Formula	Space group	Case	Method	Remark	Result
monoclinic tin cadmium zinc oxide SnCdZn2O4	Pm	-	PBE+D3(BJ)	doubtful: it includes the strain energy of another functional's geometry	formation energy from the elements -1.2 eV/atom
monoclinic TiSSe	P2/m	-	optB88-vdW	-	formation energy from the elements -1.5 eV/atom
hexagonal Y2Si3O9	P6_3/mcm	-	HSE06@PBE	-	calculated minimum direct energy gap 6.728 eV
monoclinic hafnium zirconium oxide Hf3ZrO8	C2/m	biaxially strained by -2% in the (001) plane	GGA-PBE	doubtful	electron effective mass m* 0.75 m_e